[r2SCANh, of the electrons alone, at long wavelengths] Mg3TeO6 [R-3]: birefringence Δn = 0.012, refractive index n = 1.737
[r2SCAN, of the electrons alone, at long wavelengths] stannite ZnCu2SiS4 [I-42m]: birefringence Δn = 0.079, refractive index n = 2.599
[r2SCANh, of the electrons alone, at long wavelengths] MgHgSe2 [Pmn21]: birefringence Δn = 0.100, refractive index n = 2.509
[r2SCANh, of the electrons alone, at long wavelengths] WBa3O6 [Fm-3m]: birefringence Δn = 0.000, refractive index n = 2.002
[HSEsol, of the electrons alone, at long wavelengths] CuAu-type In0.5Ga0.5As: birefringence Δn = 0.008, refractive index n = 3.394
[HSE06, on the structure from r2SCAN, of the electrons alone, at long wavelengths] V2AgO6 [P-1]: birefringence Δn = 0.627, refractive index n = 2.623
[r2SCANh, of the electrons alone, at long wavelengths] Zn2SiS4 [I-42m]: birefringence Δn = 0.015, refractive index n = 2.218
[PBE0, of the electrons alone, at long wavelengths] MoSc2O6 [P4_2/mnm]: birefringence Δn = 0.089, refractive index n = 2.229
[r2SCAN, of the electrons alone, at long wavelengths] Nb2Mg3O8 [I4_1/a]: birefringence Δn = 0.027, refractive index n = 2.006
[r2SCAN, of the electrons alone, at long wavelengths] SnHfSi4O12 [C2/c]: birefringence Δn = 0.047, refractive index n = 1.696
[HSE06, of the electrons alone, at long wavelengths] PdSmKO3 [C2/m]: birefringence Δn = 0.310, refractive index n = 2.071
[r2SCAN0, of the electrons alone, at long wavelengths] mullite-type Al4Bi2O9: birefringence Δn = 0.076, refractive index n = 1.908
[r2SCAN, of the electrons alone, at long wavelengths] In2MgO4 [Pnma]: birefringence Δn = 0.035, refractive index n = 2.043